formula  symmetry  case  expt.  functional  remark  E_form [eV per atom]
InPbSe2  P4/mmm, no. 123  -  -  PBEsol  -  -0.46
PbZn2Se3  Immm, no. 71  -  -  MACE-MPA-0 (machine-learned potential)  -  -0.40
Pt3Cd3AlAs  Pmm2  -  -  LDA  doubtful: it includes the strain energy of another functional's geometry  -0.32
CuH4NiO4  P-1, no. 2  -  -  rVV10  -  -0.89
SnGe6C  Pm, no. 6  -  -  PBE  -  0.39
ScNbSe2Te2  P-6m2, no. 187  -  -  LDA  doubtful: it includes the strain energy of another functional's geometry  -0.77
wurtzite GeC  -  started as wurtzite  -  revTPSS  doubtful: it includes the strain energy of another functional's geometry  0.28
LaAgOS  P4/nmm, no. 129  -  -  PBE+D3(BJ)  -  -2.08
ZnC2Se2  Pc, no. 7  -  -  PBEsol+D3(BJ)  doubtful: it includes the strain energy of another functional's geometry  0.84
α-Ga4GeO8  C2/m, no. 12  -  -  PBEsol  -  -1.93
RuTe2  Pa-3, no. 205  -  formation enthalpy -179 kJ/mol (pyrite type, 298 K)  SevenNet-l3i5 (machine-learned potential)  -  -0.35
In7GaAs6Sb2  Pm, no. 6  -  -  PBEsol  -  -0.16
Au2InSb  P4/mmm  -  -  PET-OMat-S (machine-learned potential)  doubtful: it relaxed to a cell whose proportions differ from the given one's by over 8%  0.01
PdNi6  R-3, no. 148  -  -  MACE-MPA-0 (machine-learned potential)  -  0.03
Zr3Bi  P63/mmc  -  -  LDA  doubtful: it includes the strain energy of another functional's geometry  -0.24
W3HfSe6Te2  P3m1  -  -  r²SCAN  doubtful: it includes the strain energy of another functional's geometry  -0.60
TiMoAl4  P2/c, no. 13  -  -  r2SCAN+rVV10  doubtful: it includes the strain energy of another functional's geometry  -0.26
ordered HgS0.8Se0.2  I-4m2, no. 119  -  -  PBEsol  -  -0.18
Ba3ZrNbSnO9  Amm2, no. 38  -  -  SevenNet-l3i5 (machine-learned potential)  -  -2.72
CuMg4As3  P-6m2  -  -  PBEsol  -  -0.22
In8TeS3Se4  P3m1  -  -  r2SCAN+D3(BJ)  -  -0.65
Zr2GeSiO8  P3m1, no. 156  -  -  PBE  doubtful: it includes the strain energy of another functional's geometry  -2.58
beta-GaAlO3  -  -  -  PBEsol  -  -2.48
NiCl2  -  atomically thin sheet  -  PBEsol  -  -0.65
ZrSiO4  R-3m  -  ZrSiO4 (zircon, I41/amd): formation enthalpy -486 kcal/mol (298 K)  LDA  -  -2.90
Ga3PBiSb  Imm2, no. 44  -  -  PET-OMat-S (machine-learned potential)  -  -0.10
Au6CTe  P-6m2  -  -  PBE+rVV10L  doubtful: it includes the strain energy of another functional's geometry  0.78
SnHgS2  P4mm, no. 99  -  -  vdW-DF-cx  -  -0.27
RuBNP  P-6m2, no. 187  -  -  MACE-MPA-0 (machine-learned potential)  doubtful: it includes the strain energy of another functional's geometry  0.24
Ta3SnTe6  P63/mcm, no. 193  -  -  PW91  doubtful: it includes the strain energy of another functional's geometry  -0.30
LiInO2  P4/nmm  -  -  PBE  doubtful: it includes the strain energy of another functional's geometry  -1.59
ScTaPd2Si2  R3m, no. 160  -  -  BLYP  -  -0.55